Computed values

[PBEsol] Co₂NiCu₂Al₅ (No. 99), Si_Al (site 1 of 5), 20% Si-doped: electronic density of states near the Fermi level (within about 0.4 eV) = 0.411 states/eV per atom, spin polarization ratio near the Fermi energy = 3.96 %
[optB88-vdW] Ta₂W₂Se₇Te (No. 1), Cl_Se (site 6 of 7), 1 of 14 replaced (remark: doubtful): electronic density of states near the Fermi level (within about 0.4 eV) = 0.399 states/eV per atom
[PBE] ScInAlAs₃ (No. 156): electronic density of states near the Fermi level (within about 0.4 eV) = 0.290 states/eV per atom
[BLYP] cesium superoxide (CsO₂) (No. 139), at a (001) biaxial strain of -2%: electronic density of states near the Fermi level (within about 0.4 eV) = 1.449 states/eV per atom
[PBE] ordered Co₂Si₀.₇₅Ge₀.₂₅ (No. 6): electronic density of states near the Fermi level (within about 0.4 eV) = 0.984 states/eV per atom, spin polarization ratio near the Fermi energy = -13.15 %, largest atomic spin magnetic moment = 0.554 μB
[r2SCAN] WC-type NbN (P-6m2): electronic density of states near the Fermi level (within about 0.4 eV) = 0.123 states/eV per atom
[PBE] TaW₂ (No. 69), V_Ta[0], -1.2% biaxial strain in the (001) plane (cubic {110}), 36-atom supercell: electronic density of states near the Fermi level (within about 0.4 eV) = 0.555 states/eV per atom
[r2SCAN] anti-CdI2-type silver subfluoride: electronic density of states near the Fermi level (within about 0.4 eV) = 0.111 states/eV per atom
[LDA] ordered Ge₀.₁₂₅Si₀.₈₇₅ (No. 146), In_Ge, 1 of 4 replaced: electronic density of states near the Fermi level (within about 0.4 eV) = 0.154 states/eV per atom
[PBEsol] TiNiSi (P-62m): electronic density of states near the Fermi level (within about 0.4 eV) = 0.606 states/eV per atom
[r2SCAN] PtNiSi₂ (No. 31): electronic density of states near the Fermi level (within about 0.4 eV) = 0.276 states/eV per atom
[PBEsol] YHf₂Zr (No. 25), V_Hf[0] (next to 6 Hf, 2 Y and 4 Zr), 32-atom host supercell: electronic density of states near the Fermi level (within about 0.4 eV) = 1.101 states/eV per atom
[PBE] Y₂AlSi₂ (No. 12), V_Si[0], 35-atom host supercell: electronic density of states near the Fermi level (within about 0.4 eV) = 0.458 states/eV per atom
[PBEsol] Pt₃Au (No. 65), Ag_Pt (next to 2 Au and 10 Pt), 8.33% Ag-doped: electronic density of states near the Fermi level (within about 0.4 eV) = 1.015 states/eV per atom
[r2SCAN+rVV10] GePbSi2C3Sn (Pm): electronic density of states near the Fermi level (within about 0.4 eV) = 0.043 states/eV per atom
[RPBE] KBa3 (P63/mmc): electronic density of states near the Fermi level (within about 0.4 eV) = 1.125 states/eV per atom
[r2SCAN] LiNb₂O₅ (No. 10): electronic density of states near the Fermi level (within about 0.4 eV) = 0.185 states/eV per atom
[PBEsol] ordered Sn₀.₅Ge₀.₂₅Si₀.₂₅ (No. 156), Ga_Sn (site 3 of 4), 1 of 16 replaced: electronic density of states near the Fermi level (within about 0.4 eV) = 0.131 states/eV per atom
[PBEsol+SOC] ZrTi₂N₃ (No. 164), Nb_Zr, 25% Nb-doped: electronic density of states near the Fermi level (within about 0.4 eV) = 0.410 states/eV per atom
[vdW-DF-cx] Li₃Ag (No. 225): electronic density of states near the Fermi level (within about 0.4 eV) = 0.367 states/eV per atom
[LDA] ordered Si₀.₅Ge₀.₂₅Sn₀.₂₅ (No. 156), In_Si (next to 1 Ge and 3 Sn), 12.5% In-doped: electronic density of states near the Fermi level (within about 0.4 eV) = 0.161 states/eV per atom
[PBEsol] MnCoP (No. 62), S_P, 25% S-doped: electronic density of states near the Fermi level (within about 0.4 eV) = 0.547 states/eV per atom, spin polarization ratio near the Fermi energy = -28.47 %, total magnetization of the cell = 11.38 μB, largest atomic spin magnetic moment = 2.542 μB
[r2SCAN] cubic perovskite BaMoO3 (Pm-3m): electronic density of states near the Fermi level (within about 0.4 eV) = 0.410 states/eV per atom
[LDA] Co3Ni2Si10 (R-3m): electronic density of states near the Fermi level (within about 0.4 eV) = 0.239 states/eV per atom